According to SOGGA, Mg2Zr2PdAuIn2 [P-4m2] (remark: doubtful) has an enthalpy of mixing ΔH_mix from the F-43m end members MgZrPdIn and MgZrAuIn of -6.841 meV per atom.